Calculated properties

SnTaS<sub>2</sub> [P6<sub>3</sub>/mmc] was studied in r²SCAN+rVV10, where its D<sub>calc</sub> equals 7.29 g/cc, its decomposition energy (negative if stable) equals -19 meV per atom, its atomisation energy per atom equals 5.46 eV atom⁻¹ and its N(E<sub>F</sub>) equals 0.24 per eV per atom. Experiment gives SnTaS2 (P63/mmc) a density of 7.31 g/cm³ (density from cell, neutron powder diffraction).
Within r²SCAN, CsPbIBr2 [Pnma] is found to have a D<sub>calc</sub> of 5.02 g/cc, a decomposition energy (negative if stable) of 13 meV per atom and an atomisation energy per atom of 2.87 eV atom⁻¹.
Ba<sub>7</sub>VW<sub>8</sub>O<sub>32</sub> [P1] was studied in r²SCAN, where its D<sub>calc</sub> equals 6.34 g/cc, its decomposition energy (negative if stable) equals 45 meV per atom and its atomisation energy per atom equals 6.39 eV atom⁻¹.
Within r²SCAN, Ca12Ti11Si(BO3)24 [P-1] is found to have a D<sub>calc</sub> of 3.27 g/cc, a decomposition energy (negative if stable) of 11 meV per atom and an atomisation energy per atom of 6.63 eV atom⁻¹.
Within r²SCAN, Mg<sub>2</sub>Rh<sub>3</sub>Sb [P-3m1] is found to have a D<sub>calc</sub> of 8.70 g/cc, a decomposition energy (negative if stable) of -2 meV per atom, an atomisation energy per atom of 4.35 eV atom⁻¹ and a N(E<sub>F</sub>) of 0.35 per eV per atom.
Within r²SCAN+D4, ZrTe [P4/nmm] is found to have a D<sub>calc</sub> of 7.08 g/cc and a N(E<sub>F</sub>) of 0.377 per eV per atom.
SnSb<sub>2</sub>Te<sub>4</sub> [R-3m] was studied in r²SCAN+rVV10, where its D<sub>calc</sub> equals 6.29 g/cc, its decomposition energy (negative if stable) equals 3 meV per atom and its atomisation energy per atom equals 2.90 eV atom⁻¹. When it is measured, the density is 6.493 g/cm³ (trigonal, calculated from lattice parameters).
LaY<sub>15</sub>Pt<sub>16</sub>P<sub>16</sub> [Fmm2] was studied in r²SCAN, where its D<sub>calc</sub> equals 9.18 g/cc, its decomposition energy (negative if stable) equals 5 meV per atom, its atomisation energy per atom equals 5.91 eV atom⁻¹ and its N(E<sub>F</sub>) equals 0.39 per eV per atom.
Within r²SCAN, CaIrCu [Imma] is found to have a D<sub>calc</sub> of 9.59 g/cc, a decomposition energy (negative if stable) of -10 meV per atom, an atomisation energy per atom of 4.74 eV atom⁻¹ and a N(E<sub>F</sub>) of 0.57 per eV per atom.
Within r²SCAN0, RhSn8Ge7F48 [Fmmm] is found to have a D<sub>calc</sub> of 3.56 g/cc and a decomposition energy (negative if stable) of 79 meV per atom.
Within r²SCAN, Ta3GaC2 [P63/mmc] is found to have a D<sub>calc</sub> of 13.45 g/cc, a decomposition energy (negative if stable) of -7 meV per atom, an atomisation energy per atom of 7.59 eV atom⁻¹ and a N(E<sub>F</sub>) of 0.08 per eV per atom.
Tb(SeO<sub>3</sub>)Br [Pnma] was studied in r²SCAN+rVV10, where its D<sub>calc</sub> equals 5.32 g/cc and its decomposition energy (negative if stable) equals -24 meV per atom.